According to r2SCAN meta-GGA, chromium rhodium silicide (Cr5Rh6Si) (Immm, no. 71) has a Cr 3d projected DOS at the Fermi level (states/eV per Cr atom) of 0.71, a Rh 4d projected DOS at the Fermi level (states/eV per Rh atom) of 0.49 and a Si 3p projected DOS at the Fermi level (states/eV per Si atom) of 0.21.

According to r2SCAN meta-GGA, intermetallic TiMn2Pt8 (C2/m, no. 12) has a Ti 3d projected DOS at the Fermi level (states/eV per Ti atom) of 0.80, a Mn 3d projected DOS at the Fermi level (states/eV per Mn atom) of 0.27 and a Pt 5d projected DOS at the Fermi level (states/eV per Pt atom) of 0.69.

According to r2SCAN meta-GGA, Zr2TiC3 (P-3m1) has a Zr 4d projected DOS at the Fermi level (states/eV per Zr atom) of 0.087, a Ti 3d projected DOS at the Fermi level (states/eV per Ti atom) of 0.12 and a C 2p projected DOS at the Fermi level (states/eV per C atom) of 0.16.

At the r2SCAN meta-GGA level, Fe2NiRh9 (P4/mmm) shows a Fe 3d projected DOS at the Fermi level (states/eV per Fe atom) of 0.51, a Ni 3d projected DOS at the Fermi level (states/eV per Ni atom) of 1.11 and a Rh 4d projected DOS at the Fermi level (states/eV per Rh atom) of 0.94.

At the r2SCAN meta-GGA level, intermetallic NiRh14Ir (Amm2, no. 38) shows a Ni 3d projected DOS at the Fermi level (states/eV per Ni atom) of 0.98, a Rh 4d projected DOS at the Fermi level (states/eV per Rh atom) of 1.21 and an Ir 5d projected DOS at the Fermi level (states/eV per Ir atom) of 1.02.

According to r2SCAN+rVV10, copper cobalt manganese telluride (CuCoMnTe3) (P2_1/m, no. 11) has a Cu 3d projected DOS at the Fermi level (states/eV per Cu atom) of 0.18, a Co 3d projected DOS at the Fermi level (states/eV per Co atom) of 0.42, a Mn 3d projected DOS at the Fermi level (states/eV per Mn atom) of 0.17, a Te 5s projected DOS at the Fermi level (states/eV per Te atom) of 0.004 and a Te 5p projected DOS at the Fermi level (states/eV per Te atom) of 0.31.

At the r2SCAN meta-GGA level, lanthanum cobalt gallium nitride (LaCoGaN) (P4/nmm, no. 129) shows a La 5d projected DOS at the Fermi level (states/eV per La atom) of 0.22, a La 4f projected DOS at the Fermi level (states/eV per La atom) of 0.039, a Co 3d projected DOS at the Fermi level (states/eV per Co atom) of 0.87, a Ga 4s projected DOS at the Fermi level (states/eV per Ga atom) of 0.019, a Ga 4p projected DOS at the Fermi level (states/eV per Ga atom) of 0.16 and a N 2p projected DOS at the Fermi level (states/eV per N atom) of 0.13.

At the r2SCAN meta-GGA level, intermetallic YScNiIr (F-43m, no. 216) shows an Y 4d projected DOS at the Fermi level (states/eV per Y atom) of 0.39, a Sc 3d projected DOS at the Fermi level (states/eV per Sc atom) of 0.38, a Ni 3d projected DOS at the Fermi level (states/eV per Ni atom) of 0.53 and an Ir 5d projected DOS at the Fermi level (states/eV per Ir atom) of 0.28.

At the r2SCAN meta-GGA level, Y3Mg3RhGa2 (P-62m) shows an Y 4d projected DOS at the Fermi level (states/eV per Y atom) of 1.12, a Rh 4d projected DOS at the Fermi level (states/eV per Rh atom) of 0.38, a Ga 4s projected DOS at the Fermi level (states/eV per Ga atom) of 0.014 and a Ga 4p projected DOS at the Fermi level (states/eV per Ga atom) of 0.62.

At the r2SCAN meta-GGA level, intermetallic Sr5Au2Bi (I4/mcm, no. 140) shows a Sr 4d projected DOS at the Fermi level (states/eV per Sr atom) of 0.50, an Au 5d projected DOS at the Fermi level (states/eV per Au atom) of 0.028, a Bi 6s projected DOS at the Fermi level (states/eV per Bi atom) of 0.005 and a Bi 6p projected DOS at the Fermi level (states/eV per Bi atom) of 0.13.

According to r2SCAN meta-GGA, YSc2MgC (P4/mmm) has an Y 4d projected DOS at the Fermi level (states/eV per Y atom) of 1.15, a Sc 3d projected DOS at the Fermi level (states/eV per Sc atom) of 0.65 and a C 2p projected DOS at the Fermi level (states/eV per C atom) of 0.037.

According to r2SCAN meta-GGA, intermetallic BaIr2Sn4 (Pnma, no. 62) has a Ba 5d projected DOS at the Fermi level (states/eV per Ba atom) of 0.24, an Ir 5d projected DOS at the Fermi level (states/eV per Ir atom) of 0.30, a Sn 5s projected DOS at the Fermi level (states/eV per Sn atom) of 0.037 and a Sn 5p projected DOS at the Fermi level (states/eV per Sn atom) of 0.25.